{"compound": "nonpolar o-phase (Pbcn) HfO2 (111) film with 5 layers of metal ions and vacuum on both sides", "system": "clean surfaces, biaxial strain ε = +3%, indices of the 4.9 × 5.7 × 5.2 Å bulk cell", "method": "r2SCAN+rVV10", "remark": "not checked against measurements; the k-mesh can miss a band edge", "E_vac − E_VBM averaged over both surfaces [eV]": 6.86, "χ (mean of both faces) [eV]": 2.53, "computed E_g (counting any surface states) [eV]": 4.34}